First-principles data

Al at the Σ9 (114)[1-10] symmetric tilt boundary in face-centred cubic Rh (substitutional solute on the Rh site, 0.82 atoms nm⁻²) was studied in r²SCAN, where its nearest-neighbor Al-Rh distance (shortest) equals 2.53 Å, its net atomic charge of the Al solute from Bader analysis equals 2.07 e and its expansion normal to the boundary relative to the clean boundary equals 0.00 Å.